[r2SCAN] strontium ruthenium arsenide (SrRu2As2) in I4/mmm: bulk elastic modulus = 84 GPa